Computed values

With PBEsol on r2SCAN+rVV10 geometries, we obtain for Ce-substituted perovskite BaZrO3 (1 Ce on Zr sites per 8 formula units) (relaxed to zero stress, R-3 symmetry, referred to the pseudocubic cell with a ≤ b ≤ c) (remark: not checked against measurements) an average a-axis dynamical effective charge of barium of 2.73 e, a bb component of the Born effective charge tensor averaged over Ba sites of 2.73 e, a mean cc component of the Born effective charge tensor of Ba of 2.73 e, an average a-axis dynamical effective charge of zirconium of 6.11 e, a bb component of the Born effective charge tensor averaged over Zr sites of 6.11 e and a mean cc component of the Born effective charge tensor of Zr of 6.11 e.